DFT results

- Co1 Si1 (space group P213, cubic), interstitial Cl diffusion: r2SCAN + harmonic transition-state theory (remark: not checked against measurements; the small cell strains the interstitial, raising its energy; the small cell strains the saddle, raising its energy; one saddle of the network is mostly a move of host atoms, with an assumed prefactor; an unconverged hop may be higher; a lower path may have been missed; most of the impurity would be trapped at vacancies, so a measured diffusivity would be lower) log10 of the diffusivity in m²/s (100 °C) -16.5, log10 of the diffusivity in m²/s (400 °C) -12.5, log10 of the diffusivity in m²/s (800 °C) -10.7, activation energy of diffusion (Arrhenius slope at 400 °C) 0.66 eV, log10 of the diffusion prefactor D0 in m²/s (400 °C) -7.5
- perovskite SrTiO3 with 4 Ba for Sr in 8 formula units, one quasi-random cell, (110) film at 0% biaxial strain, space group Cc: HSE06 on r2SCAN+rVV10 geometries (remark: not checked against measurements; for one orientation of the dopants) theoretical band gap 3.63 eV